Simulation summary

## (211) Nb6RuZn surface (Pm-3, No. 200)
r2SCAN results
surface energy: 2.55 J/m2

## (11-21) 1T-germanium ditelluride surface (P-3m1, No. 164)
r2SCAN+rVV10 results
surface energy: 0.22 J/m2

## HfMoAl (Amm2), (100) surface
r2SCAN results
surface energy: 2.11 J/m2

## (10-14) YHf2N3 surface (P63/mmc, No. 194)
r2SCAN results
surface energy: 1.81 J/m2

## PtPb2 (I4/mcm), (100) surface
r2SCAN+rVV10 results
surface energy: 0.59 J/m2

## Zr2AuZn16 (R3m), (11-20) surface
r2SCAN results
surface energy: 1.31 J/m2

## ThBe2 (P6/mmm), (11-22) surface
r2SCAN+rVV10 results
remark: perhaps lowered by a distortion
surface energy: 1.42 J/m2

## (010) Y3AgN surface (Imma, No. 74)
r2SCAN results
surface energy: 1.18 J/m2

## (312) Mg11Cd4SnTe16 surface (I-42m, No. 121)
r2SCAN results
remark: perhaps lowered by a distortion
surface energy: 0.42 J/m2

## (10-12) NaGeAs surface (P63mc, No. 186)
r2SCAN results
remark: may be polar
surface energy: 0.66 J/m2

## HfN (hafnium nitride) (P63/mmc, No. 194), (20-21) surface
r2SCAN results
surface energy: 2.22 J/m2

## (110) CsSrH3 surface (Pm-3m, No. 221)
r2SCAN results
surface energy: 0.43 J/m2

## (10-1) ordered Ag2Te0.5Se2.5 surface (P1, No. 1)
r2SCAN results
remark: perhaps lowered by a distortion
surface energy: 0.21 J/m2

## (112) Pd4Se surface (P-421c, No. 114)
r2SCAN+rVV10 results
surface energy: 1.42 J/m2

## (310) Ti3VO surface (Pm-3m, No. 221)
r2SCAN results
surface energy: 2.01 J/m2

## (001) orthorhombic lanthanum scandate surface (Pnma, No. 62)
r2SCAN+rVV10 results
surface energy: 1.52 J/m2

## YPt3Ge (P4mm), (110) surface
r2SCAN+rVV10 results
surface energy: 1.70 J/m2

## (210) K4TeO5 surface (P42/mnm, No. 136)
r2SCAN results
surface energy: 0.43 J/m2

## Rh3TlPbS2 (R-3m), (10-17) surface
r2SCAN+rVV10 results
surface energy: 1.20 J/m2

## YRhO3 (Pnma), (011) surface
r2SCAN+rVV10 results
remark: may be polar
surface energy: 2.38 J/m2

## PtSi15B8P8 (C2), (11-2) surface
r2SCAN results
remark: perhaps lowered by a distortion
surface energy: 1.45 J/m2

## (10-11) Zr2GeN surface (P63/mmc, No. 194)
PBEsol results
surface energy: 1.70 J/m2

## (10-1) Cu2CdGeTeSe3 surface (Cm, No. 8)
r2SCAN+rVV10 results
remark: may be polar
surface energy: 0.56 J/m2

## (101) KCu4S3 surface (P4/mmm, No. 123)
r2SCAN results
surface energy: 0.36 J/m2